DFT-r2SCAN predicts that trigonal CeCuSnH [#164] has a volume of 18 Å³ per atom. DFT-PBE gives monoclinic HfZrSn₂Se₈ [#5] (-1% biaxial strain parallel to (010)) (remark: doubtful) a hole effective mass mh* harmonically averaged over directions of 0.662 m_0. DFT-PBE predicts that cubic spinel ZnIn₂O₄ (+2% [111] uniaxial strain, lateral dimensions fixed) has an average distance from each atom to its closest neighbor of 2.116 Å, a shortest O–neighbor distance in the first coordination shell of 2.070 Å and a maximum distance from O to its first-shell neighbors of 2.222 Å. optB88-vdW gives monoclinic AuBiCl₄ [#12] a theoretical VBM–CBM gap of 0.9 eV. DFT-r2SCAN gives triclinic Fe₃Tl₃Ge₂O₇ [#2] a largest atomic spin magnetic moment of 3.580 Bohr magnetons. DFT (LDA) predicts that monoclinic CdMnSe₂ [#8] (biaxially strained by +1.6% in the (010) plane, cell otherwise fixed) has a magnetization M of 0.0 μ_B/atom. DFT-PBE predicts that monoclinic MgZnW₂O₈ [#3] (+2% biaxial strain parallel to (001)) has a maximum distance from Mg to its first-shell neighbors of 2.264 Å and a lattice strain Δd/d0 of the (001) planes of -1.391 %. PBE+D3(BJ) predicts that monoclinic ZnSnO₃ [#12] has a ΔEf of -1.5 eV/atom.